DFT results

crystal & symmetry & theory & remark & heat of formation [eV/atom] \\
\hline
ZnAlNO & Pca2_1 & r2SCAN+D3(BJ)-ATM & - & -1.7 \\
HfZr2C3 & I4/mmm & MS-PBEl & doubtful: it includes the strain energy of another functional's geometry & -0.9 \\